Calculations on LuNbO<sub>4</sub> in C2/m with r2SCAN meta-GGA yield a Lu-projected mean phonon frequency of 143 1/cm, a Nb-projected mean phonon frequency of 260 1/cm and an O-projected mean phonon frequency of 425 1/cm.
With r2SCAN meta-GGA, we obtain for melilite-type Eu<sub>2</sub>MgSi<sub>2</sub>O<sub>7</sub> a Eu-projected mean phonon frequency of 98 1/cm, a Mg-projected mean phonon frequency of 368 1/cm, a Si-projected mean phonon frequency of 586 1/cm and an O-projected mean phonon frequency of 473 1/cm.
Calculations on elpasolite Rb<sub>2</sub>NaCrF<sub>6</sub> with r²SCAN+U yield a Rb-projected mean phonon frequency of 90 1/cm, a Na-projected mean phonon frequency of 212 1/cm, a Cr-projected mean phonon frequency of 343 1/cm and a F-projected mean phonon frequency of 275 1/cm.
Calculations on Na<sub>2</sub>Gd<sub>2</sub>MgSi<sub>4</sub>O<sub>12</sub>F<sub>2</sub> in P2<sub>1</sub>/c with r2SCAN meta-GGA yield a Na-projected mean phonon frequency of 159 1/cm, a Gd-projected mean phonon frequency of 140 1/cm, a Mg-projected mean phonon frequency of 348 1/cm, a Si-projected mean phonon frequency of 590 1/cm, an O-projected mean phonon frequency of 503 1/cm and a F-projected mean phonon frequency of 297 1/cm.
Calculations on MgSn2Se4 in C2/m with r²SCAN+rVV10 yield a Mg-projected mean phonon frequency of 193 1/cm, a Sn-projected mean phonon frequency of 90 1/cm and a Se-projected mean phonon frequency of 127 1/cm.
With r²SCAN+rVV10, we obtain for monoclinic GeAs in C2/m a Ge-projected mean phonon frequency of 191 1/cm and an As-projected mean phonon frequency of 167 1/cm.
With r²SCAN+rVV10, we obtain for MgHg<sub>3</sub>Te<sub>4</sub> in P-43m a Mg-projected mean phonon frequency of 226 1/cm, a Hg-projected mean phonon frequency of 58 1/cm and a Te-projected mean phonon frequency of 105 1/cm.
With r2SCAN meta-GGA, we obtain for Ca<sub>2</sub>RuH<sub>6</sub> in Fm-3m a Ca-projected mean phonon frequency of 187 1/cm, a Ru-projected mean phonon frequency of 190 1/cm and a H-projected mean phonon frequency of 1073 1/cm.
Calculations on OsF<sub>6</sub> in Pnma with r²SCAN+rVV10 yield a phonon band center of 306 1/cm, a Debye temperature from the mean lattice vibrational frequency of 586 K, a maximum phonon gap of 136 1/cm, a phonon zero-point energy E<sub>ZP</sub> of 56.8 meV atom⁻¹ and a c<sub>V</sub>(298 K) of 0.460 J/(g K).
With r²SCAN+U, we obtain for Y<sub>2</sub>CoGeO<sub>6</sub> in P2<sub>1</sub>/c an Y-projected mean phonon frequency of 185 1/cm, a Co-projected mean phonon frequency of 218 1/cm, a Ge-projected mean phonon frequency of 284 1/cm and an O-projected mean phonon frequency of 437 1/cm.
Calculations on NaBa<sub>3</sub>IrO<sub>6</sub> in R-3c with r2SCAN meta-GGA yield a Na-projected mean phonon frequency of 211 1/cm, a Ba-projected mean phonon frequency of 106 1/cm, an Ir-projected mean phonon frequency of 187 1/cm and an O-projected mean phonon frequency of 362 1/cm.
With r²SCAN+rVV10, we obtain for Ca<sub>2</sub>ZnSb<sub>2</sub> in Ibam a Ca-projected mean phonon frequency of 150 1/cm, a Zn-projected mean phonon frequency of 138 1/cm and a Sb-projected mean phonon frequency of 103 1/cm.